First-principles data

Calculations on a neutral Ca antisite on the Mg site (Ca_Mg) in isokite (MgCaPO4F) (32-atom host supercell) with rVV10 yield a calculated largest Eg near the Fermi energy of 5.742 eV and a calculated energy gap between occupied and unoccupied states of 5.742 eV.